Calculated properties

K2CuNbSe4 (013) (space group Fddd) / r2SCAN+rVV10 / surface energy 0.28 J/m²
RuSi15B8P8 (111) (space group C2) / r2SCAN (remark: may be polar) / surface energy 1.60 J/m²
ScHf5N4 (201) (space group C2/m) / r2SCAN / surface energy 2.27 J/m²
BaAl11 (space group I41/amd), (100) surface / r2SCAN / surface energy 0.78 J/m²
NdNiO3 (010) (space group Pnma) / r2SCAN / surface energy 1.79 J/m²
Co3Ni8 (010) (space group C2/m) / r2SCAN / surface energy 2.55 J/m²
La4PbSb2 (112) (space group I-42d) / r2SCAN+rVV10 / surface energy 1.01 J/m²
Zr2CuGe4 (010) (space group Cmcm) / r2SCAN / surface energy 1.35 J/m²
BeCdGe2As4 (121) (space group I-4) / r2SCAN / surface energy 0.67 J/m²
Ni3ZnB2 (space group C2/m), (11-2) surface, no spin / r2SCAN / surface energy 1.97 J/m²
Mn3Al (331) (space group Fm-3m) / r2SCAN (remark: perhaps lowered by a distortion) / surface energy 1.70 J/m²
Mg3CdS4 (210) (space group Pmn21) / r2SCAN / surface energy 0.58 J/m²